With PET-OMat-S (machine-learned potential), we obtain for Y2ScAl2InN6 (C2/m) a shear modulus (VRH average) of 102.3 GPa, a VRH-averaged elastic modulus E of 243.6 GPa, a max. Γ phonon freq. (computed cell) of 641.0 cm⁻¹, an energy of mixing ΔE_mix (reference states: Y2Sc3InN6 and Y2Al3InN6, both in space group C2/m) of 46.30 meV atom⁻¹, a Poisson's ratio (Voigt–Reuss–Hill average) of 0.191 and a longitudinal acoustic velocity (polycrystalline average) of 6.995 km s⁻¹.
With PET-OMat-S (machine-learned potential), we obtain for CdPtHf4 (C2/m, #12) a shear modulus (VRH average) of 46.31 GPa, a VRH-averaged elastic modulus E of 123.6 GPa, a Poisson's ratio (Voigt–Reuss–Hill average) of 0.335, a longitudinal acoustic velocity (polycrystalline average) of 3.685 km s⁻¹, an isotropic aggregate V_S of 1.837 km s⁻¹ and a Debye temperature from elastic constants of 223.8 K.
With MACE-MPA-0 (machine-learned potential), we obtain for ordered Zn0.5Cd0.5In2O4 (F-43m, #216) a shear modulus (VRH average) of 49.41 GPa, a VRH-averaged elastic modulus E of 131.6 GPa, a max. Γ phonon freq. (computed cell) of 596.1 cm⁻¹, an energy of mixing ΔE_mix (reference states: ZnIn2O4 and CdIn2O4, both in space group Fd-3m) of 7.820 meV atom⁻¹, a Poisson's ratio (Voigt–Reuss–Hill average) of 0.332 and a longitudinal acoustic velocity (polycrystalline average) of 5.476 km s⁻¹.
In the lab, BaPbO3 (phase not stated) shows a Debye temperature of 166 K (oxygen-deficient, n-type). Calculations on orthorhombic perovskite barium plumbate with GGA-PBEsol yield a shear modulus (VRH average) of 40.08 GPa, a VRH-averaged elastic modulus E of 107.6 GPa, a Poisson's ratio (Voigt–Reuss–Hill average) of 0.342, a longitudinal acoustic velocity (polycrystalline average) of 4.481 km s⁻¹, an isotropic aggregate V_S of 2.196 km s⁻¹ and a Debye temperature from elastic constants of 293.3 K.